First-principles data

* hexagonal MoFeGa (P-62m), neutral Mo-site vacancy (V_{Mo}), cell size N_atoms = 27: PBEsol mean outward NN displacement Δr around the defect -0.019 Å, largest displacement of a host atom 0.218 Å
* rhombohedral Ta5Mo2 (R-3m): r2SCAN average DOS within approximately ±0.4 eV of the Fermi level 0.898 states/eV per atom
* monoclinic CaP2O4H4 (C2/c), F incorporated on the O sublattice (F_{O}) (2-fold site), 1 in every 16 substituted: r2SCAN+D3(BJ) a-axis lattice constant 15.08 Å, cell length b 5.641 Å, c lattice constant 6.463 Å, mean distance between the dopant and the closest atom 1.887 Å, atomic volume change ΔΩ/Ω_0 0.045 %
* orthorhombic trimanganese carbide (Mn3C) (Pnma): PBEsol ΔE_f -0.21 eV atom⁻¹; vs experiment: formation enthalpy -3.6 kcal/mol (298 K)
* monoclinic Bi5SbS4Te5 (Cm): PET-OMat-S+D3(BJ) (machine-learned potential) cell volume per atom 29.9 A^3/atom
* Zn4S3Te (Amm2), Bi substituting for Te, 1 in 4: HSE06 (remark: doubtful: a hybrid seldom loses a moment, so this one has probably kept a false state from its start) computed widest band gap in the vicinity of the Fermi level 0.455 eV, computed E_LUMO − E_HOMO 0.000 eV, M_tot per cell 0.000 μ_B, maximum local spin moment 0.000 μ_B
* hexagonal calcium nitride chloride (Ca2NCl) (P63/mmc), neutral Cl-site vacancy (V_{Cl}), cell size N_atoms = 32: DD-RSH-CAM (remark: doubtful) computed widest band gap in the vicinity of the Fermi level 1.496 eV
* hexagonal Y3Ir2In4 (P-6), Au incorporated on the Ir sublattice (Au_{Ir}) (next to 3 In and 6 Y), x_Au = 25%: optB88-vdW average DOS within approximately ±0.4 eV of the Fermi level 0.537 states/eV per atom
* trigonal Hf5ZrC3N3 (P3m1): EV93 average DOS within approximately ±0.4 eV of the Fermi level 0.217 states/eV per atom
* rhombohedral Li2SrAg2P2 (R-3m): MS-B86bl average DOS within approximately ±0.4 eV of the Fermi level 0.099 states/eV per atom
* NbRu3 (I4/mmm), (100) surface, 3.8 Å film: SOGGA average DOS within approximately ±0.2 eV of the Fermi level 1.729 states/eV per atom
* monoclinic CdZn3S3Se (010) surface (Cm), 3.9 Å slab: HSE06 computed E_gap 3.82 eV
* monoclinic Sc2IrNi2Pt (C2/m): BLYP average DOS within approximately ±0.4 eV of the Fermi level 0.870 states/eV per atom
* Pd3AuTe8 (C2/m): HISS average DOS within approximately ±0.4 eV of the Fermi level 0.375 states/eV per atom
* Zr3SnN (Cmcm), O substituting for N, 1 in 6: N12 substitution energy E_sub -1.54 eV
* rhombohedral Sb2Se2Te (R3m), Br incorporated on the Te sublattice (Br_{Te}), 1 in every 7 substituted: MS1 (remark: doubtful: it includes the strain energy of another functional's geometry) substitution energy E_sub 0.07 eV
* rhombohedral ordered InP0.375Sb0.625 (R3m), neutral In-site vacancy (V_{In}) (site 8 of 8), cell size N_atoms = 48: mBEEF computed E_LUMO − E_HOMO 0.000 eV
* trigonal Sr3MgV2O9 (P-3m1), Mo incorporated on the vanadium sublattice (Mo_{V}), 1 in every 6 substituted: r2SCAN+rVV10 M_tot per cell 1 μ_B, maximum local spin moment 0.208 μ_B
* monoclinic Ba3Ga4Si2 (C2/m): PBEsol Debye temperature derived from elastic moduli 299.8 K
* monoclinic Rh4NiZn (010) surface (C2/m), 11.8 Å slab: r2SCAN+rVV10 E_surf 2.98 J m⁻²
* tetragonal CoNi2Cu (P4/mmm), Au incorporated on the Cu sublattice (Au_{Cu}), 1 in every 8 substituted: PBEsol a-axis lattice constant 2.478 Å, c lattice constant 7.031 Å, ⟨d⟩ from the doped site to its 12 NNs 2.558 Å, atomic volume change ΔΩ/Ω_0 1.904 %
* rhombohedral In7N2P2Sb3 (R3m): AM05 average DOS within approximately ±0.4 eV of the Fermi level 0.134 states/eV per atom
* trigonal LaPtAlO6 (P312), neutral interstitial Pt (Pt_{i}), cell size N_atoms = 27: r2SCAN average DOS within approximately ±0.4 eV of the Fermi level 0.462 states/eV per atom
* monoclinic MgZn5S2Se4 (Cm): HSE06 cell volume per atom 22.5 A^3/atom